Relaxed structures from a DFT study of Zn2SnO4 (P4122) with Si on 12.5% of the Zn sites (3.1×10²¹ cm⁻³); periodic array of neutral dopants, site beside 4 O, at the undoped r2SCAN lattice

They can include metastable forms, forms that only their symmetry keeps from distorting, and reference structures, such as a clean host or a free molecule. Many lattices were held, and may come from another functional.

A doped cell (Sn4Zn7SiO16), relaxed in r2SCAN on the undoped crystal's lattice:
{"group": "C2", "cell": {"a": 8.673, "b": 8.673, "c": 8.615, "beta": 90.0}, "sites": [["O", "4c", 0.1044, 0.3605, 0.8821], ["O", "4c", 0.1075, 0.6388, 0.1205], ["O", "4c", 0.1093, 0.1396, 0.1111], ["O", "4c", 0.1137, 0.3628, 0.3872], ["O", "4c", 0.118, 0.1294, 0.6217], ["O", "4c", 0.1303, 0.8756, 0.8899], ["O", "4c", 0.1352, 0.8791, 0.3587], ["O", "4c", 0.1363, 0.6075, 0.6346], ["Si", "2a", 0, 0.2504, 0], ["Sn", "4c", 0.128, 0.3638, 0.6321], ["Sn", "4c", 0.1391, 0.6392, 0.8806], ["Zn", "2b", 0, 0.7462, 0.5], ["Zn", "4c", 0.1014, 0.8928, 0.1277], ["Zn", "4c", 0.1186, 0.1121, 0.3843], ["Zn", "4c", 0.2413, 0.5032, 0.2514]]}

A doped cell (16 O, 1 Si, 4 Sn and 7 Zn atoms), relaxed in r2SCAN on the undoped crystal's lattice:
28
Lattice="6.133 0 0 0 6.133 0 0 0 8.6148" pbc="T T T"
O 4.897 0.185 0.033
Sn 3.066 1.301 0
Si 0 1.473 0
O 4.819 2.812 0.055
Zn 1.463 4.585 1.068
O 0.011 1.574 1.838
O 3.273 1.559 2.148
Zn 4.762 0.019 2.195
Sn 4.685 3.074 2.157
O 3.187 4.574 2.157
O 6.043 4.58 2.235
Zn 1.583 1.564 3.202
O 4.581 3.203 4.237
Zn 0 4.732 4.307
Sn 3.066 4.723 4.307
O 4.598 6.096 4.264
O 1.552 3.203 4.378
O 1.535 6.096 4.351
Zn 4.55 1.564 5.413
Zn 1.371 0.019 6.42
O 0.09 4.58 6.379
O 2.86 1.559 6.467
Sn 1.448 3.074 6.458
O 2.946 4.574 6.458
O 6.122 1.574 6.777
Zn 4.67 4.585 7.547
O 1.236 0.185 8.581
O 1.313 2.812 8.56

A doped cell (16 O, 1 Si, 4 Sn and 7 Zn atoms), relaxed in r2SCAN on the undoped crystal's lattice:
28
Lattice="6.133 0 0 0 6.133 0 0 0 8.6148" pbc="T T T"
O 4.514 0.067 0.134
Sn 3.015 1.516 0.144
Zn 1.602 4.659 1.119
Sn 4.929 2.982 2.148
O 3.23 4.557 2.244
Zn 4.801 6.119 2.183
O 2.806 1.332 2.27
O 0.062 4.606 2.366
O 0.189 1.36 2.678
Si 1.623 1.387 3.385
Sn 3.115 4.61 4.245
O 1.664 0.006 4.341
O 1.763 2.794 4.323
O 4.632 3.224 4.291
O 4.505 6.091 4.3
Zn 6.071 4.881 4.369
Zn 4.519 1.59 5.433
O 0.124 4.548 6.328
O 2.86 4.504 6.278
O 0.084 1.478 6.429
Sn 1.436 2.981 6.456
O 2.876 1.485 6.608
Zn 1.468 6.075 6.571
Zn 4.566 4.618 7.484
O 4.507 2.89 8.313
Zn 5.992 1.442 8.46
O 1.481 0.136 8.607
O 1.499 2.968 8.557
